Task: estimate the r2SCAN result for InLa4Mg3Zn4 in No. 6.
Answer: density of electronic states g(E) within roughly 0.4 eV on either side of the Fermi level 0.761 states/eV per atom

Task: estimate the HSE06 result for Ge3Ru2 in No. 167 (biaxial ε∥ = -0.5%, (10-10) plane).
Answer: length of lattice vector c 18.69 Å, volumetric mass density 8.387 g/cm3, mean nearest-neighbour distance 2.390 Å, minimum first-shell coordination distance d_min of Ge 2.389 Å, longest Ge–neighbour distance in the first coordination sphere 2.504 Å and out-of-plane strain normal to (10-10) 0.462 %
When unstrained Ge3Ru2 (orthorhombic Ge3Ru2 type, Pbcn) is measured, the density is 9.23 g/cm³ (X-ray density).

Task: estimate the PBEsol result for Ta2IrCo3Ni2 in Cmmm.
Answer: polycrystalline longitudinal sound velocity 5.668 km/s, transverse sound velocity vt of the polycrystalline aggregate 3.143 km/s and elastic-constant Debye temperature TD 452.0 K

Q: What does r²SCAN+D4 give for AsBiTe3 in No. 160?
A: The formation enthalpy is -0.1 eV per atom.